DFT results

NiC2N2SeS (Cm) by HSEsol → calculated band gap 2.1 eV